Computed values

P-4m2 phase of Si3Ge with cadmium substituted for 2.08% of its silicon atoms (7.5×10²⁰ dopants per cm³), ordered (non-random) alloy, ordered array of neutral dopants, site adjacent to 2 Si and 2 Ge atoms, undoped-host r2SCAN cell, site point group C2v, SOC off / r²SCAN (remark: not checked against measurements; another form is close in energy, and other methods may prefer it; its carriers are neither clearly free nor bound; the valence band edge is ill-defined) / shift on doping of the fourth-lowest level into which the valence band edge splits: 0.349 eV / spectral weight of the fourth-lowest level into which the valence band edge splits: 35 %